Simulation summary

When Al1 Ga1 Os1 [Fdd2] is calculated with HSEsol, of the electrons alone, at long wavelengths, the optical birefringence is 0.395 and the index of refraction is 4.180.
We ran r2SCAN, of the electrons alone, at long wavelengths on O29 Sc6 Si10 [P-1] and found that its optical birefringence is 0.070 and its index of refraction is 1.768.
We ran r2SCANh, of the electrons alone, at long wavelengths on Ge1 Hf1 O4 [Cmcm] and found that its optical birefringence is 0.114 and its index of refraction is 1.866.
When Ce1 Ge1 O8 Zr2 [I-42m] is calculated with r2SCAN, of the electrons alone, at long wavelengths, the optical birefringence is 0.050 and the index of refraction is 2.321.
We ran HSE06, on the structure from r2SCAN+U, of the electrons alone, at long wavelengths on Ni1 O9 P2 W1 [Pnma] and found that its optical birefringence is 0.154 and its index of refraction is 1.779.
When O16 Sr2 Zr7 [R-3] is calculated with r2SCAN, of the electrons alone, at long wavelengths, the optical birefringence is 0.038 and the index of refraction is 2.115.
We ran r2SCANh, of the electrons alone, at long wavelengths on NaNbO2 [P63/mmc] and found that its optical birefringence is 1.332 and its index of refraction is 2.755.
We ran B3LYP, of the electrons alone, at long wavelengths on Al1 K1 O16 Ti7 [Pm] and found that its optical birefringence is 0.615 and its index of refraction is 1.836.